First-principles data

Crystal & Symmetry & Theory & Result \\
\hline
C$_{12}$H$_8$ClNO$_2$S$_2$ & P-1 & r²SCAN+rVV10 & distance to the convex hull 387 meV per atom; crystal binding energy relative to isolated atoms 4.99 eV/atom; volumetric mass density 1.69 g/cm^3 \\
Dy3Mn3Ga2Si & P-62m & r²SCAN & dysprosium 5d occupation number per atom 2.2; occupied Dy 5d band centre relative to E$_F$ -2.06 eV; manganese 3d occupation number per atom 5.5; occupied Mn 3d band centre relative to E$_F$ -3.25 eV; gallium 4s occupation number per atom 1.2; occupied Ga 4s band centre relative to E$_F$ -6.38 eV \\